DFT results

With r2SCAN+D3(BJ), we obtain for an isolated sheet of SbSeO in C2, monoclinic (3L) a conduction band minimum below the vacuum level of 3.59 eV. Calculations on a Ge substitutional on As (site 1 of 2) in ordered LaAs$_{0.8}$Sb$_{0.2}$ in Immm, orthorhombic (on 1 of 12 sublattice sites) with r2SCAN+SOC yield a D(E) averaged from about 0.4 eV below to about 0.4 eV above E$_F$ of 0.314 states/eV per atom.